First-principles data

| Crystal | Symmetry | System | Theory | Remark | Result |
|---|---|---|---|---|---|
| In(HCO2)2(OH) | I-42d | - | DFT-r2SCAN | - | net magnetic moment μ 0.00 μ_B/atom |
| GaRhO3 | R-3 | ion: Cu, by: interstitial, directions: 1 | r2SCAN (on a learned potential's structures, which DFT didn't relax again where its forces were small, with any size correction from that potential's own relaxations) | - | migration energy of interstitial copper 1.76 eV |
| Cs2Sn2O3 | Pnma | - | DFT-r2SCAN | - | EST (hole) 0.43 eV; separation between the STH level and the top of the valence band 1.17 eV |
| Li2PtSi3 | P-6m2 | - | DFT-r2SCAN | - | ΔHf -0.35 eV per atom |
| SiC (polytype 4H, dopant Al, dopant concentration 10^17.8/cm³, growth temp. 1400 °C, anion share 1) | - | - | VASP (PBEsol with hybrid band edges) | - | common logarithm of the number of holes per cubic centimeter 15.75; log₁₀(compensating charge density/cm⁻³) 12.64; base-10 logarithm of the equilibrium solubility in cm⁻³ 19.02; supersaturation Δμ -0.758 eV |
| SrNiSn2(021) slab | Cmcm | NSP calculation | DFT-PBE | - | WF 2.90 eV |
| BaCe2Rh6 | R-3m | - | DFT-PBE | - | net magnetic moment μ 0.00 μ_B/atom |
| Tl2BaF4 | I4/mmm | - | r2SCAN+rVV10 | - | V/N 20.4 A^3/atom |
| CrMoO6 | C2 | - | r2SCAN+rVV10 | - | net magnetic moment μ 0.00 μ_B/atom |
| RbPt2 | Fd-3m | - | DFT-PBE | - | ΔHf -0.03 eV per atom |
| KAlSbH(11-20) slab | P3m1 | - | r2SCAN+rVV10 | - | surface formation energy 0.62 J m⁻² |
| NC-Si-NH-Si(O)-F dimer configuration (ε = −2%) | - | - | DFT-PBE | - | energy cost of strain and steric crowding 1.03 eV per dimer; ionisation potential 6.69 eV |
| LaSb2 | I4/mmm | - | DFT-PBE | - | V/N 34.6 A^3/atom |
| Ca2P2S6 | P2_1/c | - | DFT-r2SCAN | - | ΔHf -1.25 eV per atom |
| WSe2: monolayer WSe2 with 2 Nb added, and 1 Se and 2 W removed, structure f6469d | - | - | Our DFT code (PBEsol) | - | energy change from the start -0.08 eV |
| PtAuZn2 | Cmmm | - | DFT-PBE | - | ΔHf -0.37 eV per atom |
| Sc2CCl2 | R3m | - | DFT-HSE06 | - | computed smallest direct band-gap energy Eg,dir 1.85 eV |
| YPtSn | P-62m | - | DFT-r2SCAN | - | ΔHf -1.18 eV per atom |
| CsCo3O6 | P-31m | - | DFT-r2SCAN | - | density 4.69 g/cm^3; E_compound − E_competing phases -15 meV per atom; E_coh per atom 4.57 eV per atom |
| 4H polytype of SiC containing 10^18.4 Al dopant atoms/cm³ after 1700 °C growth in a 10^−1 bar hydrogen ambient with anion share 1 followed by annealing at 1200 °C | - | - | VASP (PBEsol with hybrid band edges) | hydrogen from H2 or its compound with the anion, whichever gives it the lower chemical potential | common logarithm of the number of holes per cubic centimeter 16.17; log₁₀(compensating charge density/cm⁻³) 14.01; supersaturation Δμ -0.869 eV |
| D022 TaPd3 | I4/mmm | (101) surface | r2SCAN+rVV10 | - | surface formation energy 2.74 J m⁻² |
| ScIr3B | Pm-3m | - | DFT-r2SCAN | - | ΔHf -0.70 eV per atom |
| ZrRhGa(210) slab | Pnma | - | PET-MAD | - | ΔE_ads of undissociated N2 (relaxed and computed with an ML potential) -0.89 eV |
| HgTi(AsO4)2(10-1) slab | C2/m | - | HSE06, with the vacuum from r2SCAN+rVV10 | - | HSE06 ionisation potential (IP) 9.52 eV; E_vac − EC (HSE06) 5.48 eV |
| Tl-doped SnO (10^18.3 cm⁻³) grown at 610 °C with an anion share of 1 | - | - | HSE (33% exact exchange) defect energies in mass action | - | common logarithm of the number of holes per cubic centimeter 18.23; log₁₀(compensating charge density/cm⁻³) 14.12; base-10 logarithm of the equilibrium solubility in cm⁻³ 19.22; supersaturation Δμ -0.211 eV |
| Cs2BeO2(100) slab | P2_1/c | - | r2SCAN+rVV10 | - | surface formation energy 0.27 J m⁻² |
| Th2Ge2Sb | I4/mmm | - | r2SCAN+rVV10 | - | V/N 26.8 A^3/atom |
| Al2O3: α-Al2O3 with 1 O and 1 H added, in charge state −1, structure 1bdeb9 | - | - | Our DFT code (PBEsol) | - | energy change from the start -0.08 eV |
| H2N–Si–Si–CH3 dimer with one O atom inserted into the dimer bond | - | - | DFT-PBE | - | energy cost of strain and steric crowding 0.30 eV per dimer; ionisation potential 3.89 eV |
| Si: silicon with 3 B added and 1 Si removed, in charge state −1, structure 24051c | - | - | Our DFT code (PBEsol) | - | energy change from the start 0.51 eV |
| GdMnSi | P4/nmm | - | DFT-r2SCAN | - | ΔHf -0.65 eV per atom |
| C15 SrPd2(111) slab | - | - | DFT-r2SCAN | - | WF 2.48 eV |